Computed values

| formula | symmetry | system | method | remark | result | observed |
|---|---|---|---|---|---|---|
| pyrite-type PbO$_2$ | Pa-3, no. 205 | Hf$_\text{Pb}$ center, 1 in 8 | r2SCAN | - | a-axis lattice constant 5.338 Å; change in average atomic volume -1.578 % | - |
| SnPb$_5$SSe$_5$ | P1, no. 1 | V$_\text{Se}^{×}$ center (site 2 of 5), 36-atom cell, from the pure elements | HSE06 | - | ΔE$_f$ 2.4 eV | - |
| K2PtCl6-type ZrRb$_2$Cl$_6$ | - | Cl$_\text{i}^{×}$ center, 36-atom cell | r2SCAN | - | greatest distance moved by any host atom 0.801 Å | - |
| Cu$_5$LaBa$_2$S$_6$ | C2/m, no. 12 | Cl$_\text{S}$ center (3-fold site), 1 in 12 | r2SCAN | - | a-axis lattice constant 14.04 Å; unit-cell parameter b 4.135 Å; unit cell dimension c 10.31 Å; mean distance between the dopant and its 3 nearest neighbours 2.895 Å; change in average atomic volume 2.471 % | - |
| PbGaZn$_4$Ag$_2$Ba$_2$ | C2, no. 5 | - | PET-MAD-S 1.6 (machine-learned potential) | - | formation enthalpy -0.3 eV per atom | - |
| SrBeAsH | P3m1 | (11-20) surface, 5.9 Å film | r2SCAN | - | calculated energy band gap 1.4 eV | - |
| Bi$_2$MgCaCs$_2$ | P-4m2, no. 115 | - | r2SCAN | - | conduction-band effective mass 0.14 m₀ | - |
| PtVS$_2$Se$_2$ | C2/m, no. 12 | - | r2SCAN+D3(BJ) | - | mean interlayer spacing ⟨d⟩ 5.410 Å | - |
| ScRu4Sn3 | I4/mmm | (100) surface, 6.7 Å film | PBEsol | - | work function Φ 4.6 eV | - |
| scheelite-type LuVO4 | I41/a | (101) surface, 4.5 Å film | PBEsol | - | specific surface energy 0.7 J m-2 | - |
| CoFe$_7$B$_4$ | Amm2, no. 38 | Co$_\text{Fe}^{×}$ center (site 5 of 5), 36-atom cell | PBEsol | - | N(E) within ~0.4 eV of E$_F$ 0.871 states/eV per atom; spin polarization near the Fermi level -10.92 %; total magnetic moment per cell 36.28 μ_B; highest spin moment of any atom 1.855 μ_B | - |
| Cs2BaI4 | C2/m | (100) surface, 13.4 Å film | HSE12 | - | IP 6.4 eV | - |
| Se | P2$_1$2$_1$2$_1$, no. 19 | - | r2SCAN+D3(BJ) | - | a-axis lattice constant 6.387 Å; unit-cell parameter b 7.377 Å; unit cell dimension c 10.88 Å | - |
| At$_2$Br | C2, no. 5 | 2D form, 4 layers | LDA | - | conduction-band effective mass 0.44 m₀ | - |
| Cu$_4$AgCo(110) surface | P4mm, no. 99 | 5.5 Å film | WC | - | net spin moment 0.3 μ_B/atom | - |
| Ni$_2$CoFe | P4/mmm, no. 123 | V$_\text{Co}^{×}$ center, 32-atom cell | PBEsol | - | N(E) within ~0.4 eV of E$_F$ 0.861 states/eV per atom; spin polarization near the Fermi level -43.73 %; total magnetic moment per cell 42.66 μ_B; highest spin moment of any atom 2.812 μ_B | - |
| ilmenite-type TiZnO$_3$ | - | C$_\text{O}$ center, 1 in 24 | PBEsol | doubtful | calculated widest DOS gap near the Fermi level E$_F$ 0.879 eV | undoped TiZnO3 (R-3): band gap = 3.06 eV |
| Zr$_6$N$_5$(110) surface | C2/m, no. 12 | 13.9 Å film | r2SCAN+SOC | - | calculated energy band gap 0.0 eV | - |
| Ti$_3$Se$_5$Te | P31m, no. 157 | - | PET-OMat-S (machine-learned potential) | doubtful: it includes the strain energy of another functional's geometry | formation enthalpy -1.0 eV per atom | - |
| La$_4$As$_3$Se | P2/c, no. 13 | - | WC | - | N(E) within ~0.4 eV of E$_F$ 0.286 states/eV per atom | - |
| Ti2MoN3 | P4/mmm | - | PBEsol | - | N(E) within ~0.4 eV of E$_F$ 0.737 states/eV per atom | - |
| AgAuSc | P4/mmm, no. 123 | - | SCAN+rVV10 | doubtful: it includes the strain energy of another functional's geometry | formation enthalpy -0.7 eV per atom | - |
| GaIn$_3$Se$_2$S$_2$ | Cm, no. 8 | - | r2SCAN+D3(BJ) | - | a-axis lattice constant 11.26 Å; unit-cell parameter b 3.912 Å; crystal density 5.346 g/cc; average nearest-neighbor distance ⟨d$_{NN}$⟩ 2.523 Å; lattice parameter β (conventional cell) 110.4 deg; average distance from In to its 4 nearest neighbors 2.642 Å | - |
| ordered GaP$_{0.75}$As$_{0.25}$ | Cmc2$_1$, no. 36 | As$_\text{P}^{×}$ center (site 1 of 2), 32-atom cell | HSE06 | - | calculated widest DOS gap near the Fermi level E$_F$ 1.929 eV; calculated energy gap between occupied and unoccupied states 1.929 eV | GaP0.75As0.25 (alloy, F-43m): band gap = 2.12 eV (300 K, indirect, single-crystal epitaxial film, optical measurement) |
| CaBi2O6 | P-31m | (11-20) surface, 11.1 Å film | LDA | - | calculated energy band gap 0.8 eV | - |
| PdRh$_2$Ru(110) surface | P4/mmm, no. 123 | 5.7 Å film | optB88-vdW | doubtful | N(E) within ~0.2 eV of E$_F$ 1.292 states/eV per atom | - |
| Al$_4$ScY | F-43m, no. 216 | Zr$_\text{Sc}$ center, 1 in 8 | AM05 | - | N(E) within ~0.4 eV of E$_F$ 0.547 states/eV per atom | - |
| φ-In$_2$Ag | - | Sr$_\text{In}$ center, 1 in 16 | PBEsol | - | ΔE$_{sub}$ -1.1 eV | - |
| GaBiO$_3$(001) surface | P2$_1$/c, no. 14 | 7.5 Å film | PBEsol | - | IP 5.9 eV | - |
| ordered Sc$_4$Se$_{2.5}$S$_{0.5}$ | Immm, no. 71 | - | MACE-MPA-0 (machine-learned potential) | - | aggregate shear-wave velocity V$_S$ 2.851 km s⁻¹; θ$_D$^el 339.9 K | - |
| 6R-TaSe$_2$ | - | - | PBEsol | - | N(E) within ~0.4 eV of E$_F$ 0.564 states/eV per atom | - |
| L12 Fe$_3$Ge | - | Ni$_\text{Fe}$ center, 1 in 24 | optPBE-vdW | doubtful: it includes the strain energy of another functional's geometry | ΔE$_{sub}$ -0.1 eV | - |